DFT results

According to DFT (r2SCAN), an O atom (bonded to 2 Ga and 1 Zn; 3.77 Å from the defect) at interstitial H (charge -1; as a hydroxyl; nearest metals Zn at 2.3 Å, Ga at 2.4 Å, Ga at 2.5 Å, Zn at 2.6 Å and Ga at 3.3 Å) in amorphous Ga-Zn oxide (Ga:Zn = 2:1) (remark: such values missed their lab check; a learned potential made the glass; it may ionize in a larger cell; metals trap two of the electrons) has a ¹⁷O quadrupole coupling C_Q (eQV_zz/h) of 5.00 MHz and an EFG tensor asymmetry of 0.55.
At the LAK on r2SCAN geometries level, an O atom (bonded to 3 Ga and 1 Zn at 1.94 to 2.06 Å) in non-crystalline In–Ga–Zn oxide with [In]:[Ga]:[Zn] = 1:2:1 (quenched sample no. 8, free of defects) (remark: such values missed their lab check; a learned potential made the glass) shows a ¹⁷O quadrupole coupling C_Q (eQV_zz/h) of 2.82 MHz.
According to DFT (r2SCAN), an O atom (bonded to 2 In, 1 Ga and 1 Zn; 3.94 Å from the defect) at an O vacancy holding one H (charge -1; as H on metal; the missing O was bonded to 2 In, 1 Ga and 1 Zn; nearest metals Ga at 1.9 Å, Zn at 2.1 Å, In at 2.2 Å, In at 2.4 Å and In at 3.6 Å) in amorphous In-Ga-Zn oxide (In:Ga:Zn = 3:2:1) (remark: such values missed their lab check; a learned potential made the glass; it may ionize in a larger cell; metals trap two of the electrons, and in HSE06 such forms are almost never as stable as charge +1) has a ¹⁷O quadrupole coupling C_Q (eQV_zz/h) of -4.31 MHz and an EFG tensor asymmetry of 0.36.
According to LAK on r2SCAN geometries, an O atom (bonded to 4 Zn at 1.94 to 2.01 Å) in indium zinc oxide (amorphous, 2 In per 1 Zn) (quenched sample no. 3, free of defects) (remark: such values missed their lab check; a learned potential made the glass) has a ¹⁷O quadrupole coupling C_Q (eQV_zz/h) of -1.90 MHz.
According to HSE06 on r2SCAN geometries, an O atom (bonded to 3 In and 1 Ga; 3.04 Å from the defect) at interstitial H (charge -1; as a hydroxyl; nearest metals In at 2.1 Å, In at 2.4 Å, In at 2.4 Å, In at 2.7 Å and In at 2.8 Å) in indium gallium oxide (amorphous, 2 In per 1 Ga) (remark: such values missed their lab check; a learned potential made the glass; the structure isn't a minimum in HSE06; it may ionize in a larger cell; metals trap two of the electrons, and in HSE06 such forms are almost never as stable as charge +1) has a ¹⁷O quadrupole coupling C_Q (eQV_zz/h) of -1.62 MHz.
At the LAK on r2SCAN geometries level, an O atom (neighbours Ga at 1.84 Å (which has 4 O), Zn at 1.87 Å (4 O), In at 2.19 Å (6 O); 2.65 Å from the defect) at an O vacancy (charge +2; the missing O was bonded to 2 In and 1 Zn; nearest metals In at 2.3 Å, In at 2.5 Å, Zn at 2.8 Å, Ga at 2.9 Å and Ga at 3.0 Å) in non-crystalline In–Ga–Zn oxide with [In]:[Ga]:[Zn] = 2:1:3 (remark: such values missed their lab check; a learned potential made the glass) shows a ¹⁷O quadrupole coupling C_Q (eQV_zz/h) of 4.82 MHz and an EFG tensor asymmetry of 0.52.
According to HSE06 on r2SCAN geometries, an O atom (bonded to 2 In and 2 Zn; 1.64 Å from the defect) at an O vacancy holding two H (charge +2; as one H on metal and a hydroxyl; the missing O was bonded to 3 In and 1 Zn; nearest metals In at 2.1 Å, In at 2.2 Å, Zn at 2.7 Å, In at 2.7 Å and Zn at 2.9 Å) in non-crystalline In–Ga–Zn oxide with [In]:[Ga]:[Zn] = 3:1:1 (remark: such values missed their lab check; a learned potential made the glass) has a ¹⁷O quadrupole coupling C_Q (eQV_zz/h) of -2.92 MHz.
According to DFT (r2SCAN), an O atom (bonded to 4 Zn; 3.09 Å from the defect) at an O vacancy (charge 0; the missing O was bonded to 4 Zn; nearest metals Zn at 1.6 Å, Zn at 1.7 Å, Zn at 1.7 Å, Zn at 2.0 Å and Zn at 3.1 Å) in gallium zinc oxide (amorphous, 1 Ga per 5 Zn) (remark: such values missed their lab check; a learned potential made the glass) has a ¹⁷O quadrupole coupling C_Q (eQV_zz/h) of 1.67 MHz and an EFG tensor asymmetry of 0.81.
According to LAK on r2SCAN geometries, an O atom (bonded to 3 In at 2.12 to 2.16 Å) in non-crystalline In–Ga–Zn oxide with [In]:[Ga]:[Zn] = 2:3:1 (quenched sample no. 8, free of defects) (remark: such values missed their lab check; a learned potential made the glass) has a ¹⁷O quadrupole coupling C_Q (eQV_zz/h) of 4.97 MHz.
At the DFT (r2SCAN) level, an O atom (bonded to 1 Ga and 2 Zn; 3.33 Å from the defect) at interstitial H (charge +1; as a hydroxyl; nearest metals Zn at 2.4 Å, Zn at 2.6 Å, Zn at 2.8 Å, Ga at 2.9 Å and In at 3.0 Å) in amorphous In-Ga-Zn oxide (In:Ga:Zn = 1:1:2) (remark: such values missed their lab check; a learned potential made the glass; includes a lasting rearrangement of the glass) shows a ¹⁷O quadrupole coupling C_Q (eQV_zz/h) of 4.95 MHz and an EFG tensor asymmetry of 0.26.
According to HSE06 on r2SCAN geometries, an O atom (bonded to 1 In and 2 Ga; 3.06 Å from the defect) at an O vacancy (charge 0; the missing O was bonded to 2 In and 1 Ga; nearest metals In at 1.6 Å, Ga at 1.8 Å, In at 2.7 Å, Ga at 3.0 Å and Ga at 3.3 Å) in indium gallium oxide (amorphous, 1 In per 2 Ga) (remark: such values missed their lab check; a learned potential made the glass) has a ¹⁷O quadrupole coupling C_Q (eQV_zz/h) of 4.67 MHz.
According to HSE06 on r2SCAN geometries, an O atom (neighbours Ga at 1.77 Å (which has 4 O), Ga at 1.78 Å (4 O); 2.84 Å from the defect) at an O vacancy (charge +2; the missing O was bonded to 3 Ga; nearest metals Ga at 2.2 Å, Ga at 2.4 Å, Ga at 2.5 Å, Ga at 2.5 Å and Ga at 2.8 Å) in gallium zinc oxide (amorphous, 5 Ga per 1 Zn) (remark: such values missed their lab check; a learned potential made the glass; includes a lasting rearrangement of the glass; the sign means little, as η is near 1) has a ¹⁷O quadrupole coupling C_Q (eQV_zz/h) of 4.85 MHz and an EFG tensor asymmetry of 0.98.